Calculated properties

Cu2HgO4 [I41/amd]
functional: PBEsol
direction-averaged hole mass mh (harmonic mean): 1.432 m0
VRH shear modulus G: 15.78 GPa
Hill-averaged Young's modulus: 43.54 GPa
second-order elastic constant C11: 158.8 GPa
second-order elastic constant C12: 38.81 GPa

monoclinic K2LiNaS2 [C2, #5]
functional: LDA
direction-averaged hole mass mh (harmonic mean): 0.873 m0

tetragonal As4Be2GeSi [I-4, #82]
functional: LAK
direction-averaged hole mass mh (harmonic mean): 0.228 m0

B2NP [Pmn21]
functional: HSEsol
direction-averaged hole mass mh (harmonic mean): 0.345 m0

rhombohedral InSbSe3 [R3c, #161]
functional: EV93
direction-averaged hole mass mh (harmonic mean): 0.655 m0

tetragonal CaSSe2Zn2 [I-4m2, #119]
functional: r²SCAN
direction-averaged hole mass mh (harmonic mean): 0.974 m0

trigonal AlN2Y [P3m1, #156]
functional: PBEsol
direction-averaged hole mass mh (harmonic mean): 1.868 m0
VRH shear modulus G: 42.83 GPa
Hill-averaged Young's modulus: 116.5 GPa
second-order elastic constant C11: 201.1 GPa
second-order elastic constant C12: 92.30 GPa

monoclinic RbSe4TeTl [Cm, #8]
functional: PBEsol
direction-averaged hole mass mh (harmonic mean): 0.545 m0
VRH shear modulus G: 10.47 GPa
Hill-averaged Young's modulus: 27.20 GPa
Poisson's ratio (Voigt–Reuss–Hill average): 0.299
speed of sound (longitudinal, polycrystalline): 2.493 km s⁻¹

monoclinic GeHfO4 [P21/c, #14]
functional: r²SCAN
direction-averaged hole mass mh (harmonic mean): 1.912 m0

monoclinic Ba2S5Sb2 [P21/c, #14]
functional: TASK
direction-averaged hole mass mh (harmonic mean): 0.883 m0

Sc4GaN5 [I4/m]
functional: r²SCAN
direction-averaged hole mass mh (harmonic mean): 0.407 m0

tetragonal HgLi2Se4Si [I-42m, #121]
functional: PBEsol+U
direction-averaged hole mass mh (harmonic mean): 1.271 m0

orthorhombic HfO8SiTi2 [Cmm2, #35]
functional: PBEsol
direction-averaged hole mass mh (harmonic mean): 2.236 m0

orthorhombic AgCd2InS2Se2 [Fmm2, #42]
functional: PBEsol
remark: doubtful: the gap is so narrow that the bands may be inverted
direction-averaged hole mass mh (harmonic mean): 0.262 m0

tetragonal AuBe2GaSe4 [I-42m, #121]
functional: LDA
direction-averaged hole mass mh (harmonic mean): 0.241 m0

trigonal Be8OSe7 [P3m1, #156]
functional: HSE06
direction-averaged hole mass mh (harmonic mean): 0.452 m0

orthorhombic MgS2SeTeZn3 [Amm2, #38]
functional: r²SCAN
direction-averaged hole mass mh (harmonic mean): 0.441 m0
max. Γ phonon freq. (computed cell): 372.1 cm-1
mixing enthalpy with respect to Amm2 MgZn3S3Se and Amm2 MgZn3Te3Se: 60.91 meV atom⁻¹

orthorhombic AcLuTe3 [Cmcm, #63]
functional: r2SCAN+rVV10
direction-averaged hole mass mh (harmonic mean): 0.354 m0

rhombohedral RbRhSe2 [R-3m, #166]
functional: PBEsol
direction-averaged hole mass mh (harmonic mean): 1.020 m0
VRH shear modulus G: 31.07 GPa
Hill-averaged Young's modulus: 79.19 GPa
second-order elastic constant C11: 124.8 GPa
second-order elastic constant C12: 38.34 GPa

orthorhombic CO4Si [C2221, #20]
functional: LDA
direction-averaged hole mass mh (harmonic mean): 1.861 m0
max. Γ phonon freq. (computed cell): 1220 cm-1
mixing enthalpy with respect to P41212 SiO2 and P41212 CO2: 8.928 meV atom⁻¹

tetragonal LiMgRbS2 [I-4m2, #119]
functional: LAK
direction-averaged hole mass mh (harmonic mean): 1.395 m0

AlAsO4 [Cmmm]
functional: TASK
direction-averaged hole mass mh (harmonic mean): 1.284 m0

tetragonal As2In5P3 [I-4m2, #119]
functional: SOGGA
remark: doubtful: the gap is so narrow that the bands may be inverted
direction-averaged hole mass mh (harmonic mean): 0.056 m0

cubic AlNbO4 [F-43m, #216]
functional: HSE06
remark: doubtful
direction-averaged hole mass mh (harmonic mean): 2.170 m0

tetragonal HgMg2S4Zn [P-42m, #111]
functional: PBEsol+U
direction-averaged hole mass mh (harmonic mean): 0.462 m0

trigonal Al6AsP4Sb [P3m1, #156]
functional: TASK
direction-averaged hole mass mh (harmonic mean): 0.299 m0

cubic Fr2I6InTl [Fm-3m, #225]
functional: r2SCAN+SOC
direction-averaged hole mass mh (harmonic mean): 0.549 m0

tetragonal AlBGa2N4 [P-42m, #111]
functional: LDA (VWN)
direction-averaged hole mass mh (harmonic mean): 0.605 m0

orthorhombic PbSe2Te2Zn3 [Cmm2, #35]
functional: PBEsol+D3
direction-averaged hole mass mh (harmonic mean): 0.608 m0

monoclinic S3SbY [P21/m, #11]
functional: r²SCAN
direction-averaged hole mass mh (harmonic mean): 0.721 m0

SrCaO2 [R-3m]
functional: PBEsol
direction-averaged hole mass mh (harmonic mean): 0.809 m0
VRH shear modulus G: 66.96 GPa
Hill-averaged Young's modulus: 165.1 GPa
second-order elastic constant C11: 187.4 GPa
second-order elastic constant C12: 58.96 GPa

Cd2Mg3S3Se2 [R3m]
functional: mBJ
direction-averaged hole mass mh (harmonic mean): 0.630 m0